Q: What does r2SCAN give for O_i at the As-terminated core of the 90° Shockley partial in GaAs in #216 (Burgers vector 1/6⟨112⟩, line along ⟨110⟩, glide plane (111), core structure: glide set, with the double-period reconstruction, one defect per 16.0 Å of line)?
A: The d_NN(O) at the dislocation core, q = 0 is 1.75 Å, the Löwdin atomic charge of O at the dislocation core (defect charge state 0) is -0.71 e, the distance of the lowest-energy site from the dislocation core centre, charge state 0 is 2.8 Å and the excess Voronoi volume of its most stable site in the clean dislocation core, for charge state 0 is 3.0 %.

Task: estimate the r2SCAN result for O on Si's site at the 90° Shockley partial in Si in Fd-3m (Burgers vector 1/6⟨112⟩, line along ⟨110⟩, glide plane (111), core structure: glide set, with the single-period reconstruction, one defect per 15.4 Å of line).
Answer: shortest interatomic distance from O in the bulk crystal (charge state 0) 1.69 Å, Löwdin atomic charge on O in the bulk (q = 0) -0.78 e and bulk defect relaxation volume (q = 0) -13.0 Å³

Task: estimate the r2SCAN result for oxygen on the nitrogen sublattice at a threading edge dislocation with b = 1/3⟨11-20⟩ in GaN in #186 (Burgers vector 1/3⟨11-20⟩, line along [0001], glide plane (1-100), core structure: 8 ring, one defect per 10.4 Å of line).
Answer: shortest interatomic distance from O in the bulk crystal (charge state +1) 2.03 Å and Löwdin atomic charge on O in the bulk (q = +1) -0.66 e

Task: estimate the PBEsol result for oxygen interstitial at an edge dislocation with Burgers vector b = 1/2⟨111⟩ in Nb in #229 (Burgers vector b = 1/2⟨111⟩, ξ = ⟨112⟩, glide on (110), linear defect density of 1 per 8.0 Å).
Answer: distance between O and its closest neighboring atom at the core 2.12 Å, Löwdin Q(O), core site -0.54 e, distance from the dislocation core center to the most stable site 2.3 Å and excess Voronoi volume of its most stable site in the clean dislocation core 3.2 %